First-principles data

DFT (r2SCAN) run on 3C-SiC (F-43m) with N on 3.7% of the Si sites (1.8×10²¹ cm⁻³), periodic array of neutral dopants, at the undoped r2SCAN lattice, site symmetry 3m (remark: not checked against measurements) finished: mean linear lattice strain if the cell were freed = -0.306 %, linear lattice strain per dopant density = -1.71 Å³, theoretical change in the band gap from the dopants' lattice strain alone = -0.006 eV
DFT (r2SCAN) run on F-43m InAs host with selenium incorporated at 3.7% of the arsenic lattice positions (6.6×10²⁰ cm⁻³), periodic array of neutral dopants, at the undoped r2SCAN+rVV10 lattice (remark: not checked against measurements; rough, as the carriers share unlike valleys) finished: mean linear lattice strain if the cell were freed = 0.263 %, linear lattice strain per dopant density = 3.99 Å³, theoretical change in the band gap from the dopants' lattice strain alone = -0.043 eV
r2SCAN+rVV10 run on 2H-WSe2:Re (P63/mmc, [Re] = 6.7×10²⁰ cm⁻³, 4.17% of W sites), bulk layered crystal, periodic array of neutral dopants, at the undoped r2SCAN+rVV10 lattice, site symmetry mm2 (remark: not checked against measurements; another form is close in energy, and other methods may prefer it) finished: mean linear lattice strain if the cell were freed = -0.004 %, lattice strain along c if the cell were freed = -0.045 %, lattice strain perpendicular to c if the cell were freed = 0.017 %, linear lattice strain per dopant density = -0.06 Å³, theoretical change in the band gap from the dopants' lattice strain alone = -0.002 eV
DFT (r2SCAN) run on Ge:Tl (Fd-3m, [Tl] = 3.4×10²⁰ cm⁻³, 0.781% of Ge sites), periodic array of neutral dopants, at the undoped r2SCAN lattice finished: mean linear lattice strain if the cell were freed = 0.151 %, linear lattice strain per dopant density = 4.41 Å³
DFT (r2SCAN) run on hexagonal ZnO (P63mc) with Sc substituting for 2.78% of the Zn atoms (1.2×10²¹ cm⁻³), periodic array of neutral dopants, at the undoped r2SCAN lattice (remark: not checked against measurements) finished: mean linear lattice strain if the cell were freed = 0.303 %, lattice strain along c if the cell were freed = 0.236 %, lattice strain perpendicular to c if the cell were freed = 0.336 %, linear lattice strain per dopant density = 2.57 Å³, theoretical change in the band gap from the dopants' lattice strain alone = -0.012 eV
DFT (r2SCAN) run on 3C-SiC (F-43m) with P on 3.12% of the Si sites (1.5×10²¹ cm⁻³), periodic array of neutral dopants, at the undoped r2SCAN lattice (remark: not checked against measurements) finished: mean linear lattice strain if the cell were freed = -0.137 %, linear lattice strain per dopant density = -0.91 Å³, theoretical change in the band gap from the dopants' lattice strain alone = -0.003 eV
DFT (r2SCAN) run on antimony-doped In2O3 (Ia-3) with [Sb_In] = 1.9×10²¹ cm⁻³ (6.25% of that sublattice), periodic array of neutral dopants, site beside 6 O, at the undoped r2SCAN lattice (remark: not checked against measurements) finished: mean linear lattice strain if the cell were freed = 0.400 %, linear lattice strain per dopant density = 2.09 Å³, theoretical change in the band gap from the dopants' lattice strain alone = -0.068 eV
DFT (r2SCAN) run on Si3Ge (P-4m2) with Sn on 3.12% of the Ge sites (3.8×10²⁰ cm⁻³), ordered alloy, periodic array of neutral dopants, at the undoped r2SCAN lattice (remark: not checked against measurements) finished: mean linear lattice strain if the cell were freed = 0.126 %, lattice strain along c if the cell were freed = 0.132 %, lattice strain perpendicular to c if the cell were freed = 0.124 %, linear lattice strain per dopant density = 3.36 Å³, theoretical change in the band gap from the dopants' lattice strain alone = 0.008 eV